First-principles data

Task: estimate the harmonic transition-state theory on RPBE//rev-vdW-DF2 result for the reaction Al(CH3CH(CH2)CH3)2(dmap)* → Al(CH3CH(CH2)CH3)2* + dmap* on Al-terminated θ-CuAl2(001) (dmap: 1-dimethylamino-2-propoxide) (remark: the barrier may be too low, as DFT didn't follow the whole path; DFT didn't follow the whole path; the reactant is unbound in this method, so this means little).
Answer: log10 of the forward rate constant in s⁻¹ at 200 °C 7.3, log10 of the forward rate constant in s⁻¹ at 300 °C 8.4 and log10 of the forward rate constant in s⁻¹ at 400 °C 9.1